DFT results

r²SCAN+rVV10 gives Y4SnS2 (Cmcm, no. 63) an imaginary part of the interband dielectric function at 0.5 eV of 41, an imaginary part of the interband dielectric function at 0.75 eV of 36, an imaginary part of the interband dielectric function at 1 eV of 21, an imaginary part of the interband dielectric function at 1.25 eV of 13, an imaginary part of the interband dielectric function at 1.5 eV of 10 and an imaginary part of the interband dielectric function at 2 eV of 11.
DFT-r2SCAN predicts that Y6Zn5Al (Cmmm, no. 65) has an imaginary part of the interband dielectric function at 3 eV of 14 and an imaginary part of the interband dielectric function at 5 eV of 4.7.
DFT-r2SCAN predicts that Sr2Cu6Sb5 (I4/mmm, no. 139) has an imaginary part of the interband dielectric function at 0.5 eV of 22, an imaginary part of the interband dielectric function at 0.75 eV of 14, an imaginary part of the interband dielectric function at 1 eV of 14, an imaginary part of the interband dielectric function at 1.25 eV of 14, an imaginary part of the interband dielectric function at 1.5 eV of 17 and an imaginary part of the interband dielectric function at 2 eV of 20.
DFT-r2SCAN predicts that PtCu3Au (C2/c, no. 15) has an imaginary part of the interband dielectric function at 0.5 eV of 64, an imaginary part of the interband dielectric function at 0.75 eV of 23, an imaginary part of the interband dielectric function at 1 eV of 18, an imaginary part of the interband dielectric function at 1.25 eV of 19, an imaginary part of the interband dielectric function at 1.5 eV of 20 and an imaginary part of the interband dielectric function at 2 eV of 17.